DFT results

| Compound | Space group | Functional | D(E) averaged from about 0.2 eV below to about 0.2 eV above E_F [states/eV per atom] |
|---|---|---|---|
| CaScTaPt2 | I-4m2 | rSCAN | 0.516 |